* PbTiO3 with the perovskite structure, (111) film, ε∥ = -2% (biaxial), Cm, pc axes a ≤ b ≤ c, single domain at 0 K, clamped: LDA (remark: the same calculation in r2SCAN+rVV10 missed its lab check; functionals give different space groups; the cell is polar, so this may be a frozen ferroelectric's response; one mode may be slightly unstable) out-of-plane εr between E = −1 and +1 MV/cm 50.6, through-thickness polarization induced by a 1 MV/cm field (polarity with the weaker response) 4.00 μC cm⁻², dielectric energy storage density under 1 MV/cm perpendicular to the film for the stiffer field sign 1.93 J/cm³